Calculations on LaBi7S12 (space group P21/m) with r²SCAN+rVV10 yield a magnetic moment of 0.00 μB per atom. With r2SCAN meta-GGA, we obtain for Ni2SbTe2 (space group P63/mmc) a formation energy of -0.27 eV per atom. With r2SCAN meta-GGA, we obtain for PtNi3Mg2 (010) (space group Cmcm) a surface energy of 1.61 J/m². With r2SCAN meta-GGA, we obtain for LaPb7 (space group P4/mmm) a volume of 30.9 Å³ per atom.